First-principles data

| formula | space group | method | result |
|---|---|---|---|
| ZnCu3Mg2 | R-3m | r²SCAN | Bader partial charge averaged over Mg sites 1.55 e; Bader partial charge averaged over Cu sites -0.85 e; Bader partial charge averaged over Zn sites -0.56 e |
| Ca2Ge7O16 | P-4b2 | r²SCAN | Bader partial charge averaged over Ca sites 1.65 e; Bader partial charge averaged over Ge sites 2.53 e; Bader partial charge averaged over O sites -1.31 e |
| C16H32N6NiO14 | P-1 | r2SCAN+rVV10 | Bader partial charge averaged over N sites -0.53 e; Bader partial charge averaged over H sites 0.43 e; Bader partial charge averaged over Ni sites 1.35 e; Bader partial charge averaged over C sites 0.36 e; Bader partial charge averaged over O sites -1.27 e |
| Cd3SrCl8 | R-3m | r2SCAN+rVV10 | Bader partial charge averaged over Sr sites 1.62 e; Bader partial charge averaged over Cd sites 1.22 e; Bader partial charge averaged over Cl sites -0.66 e |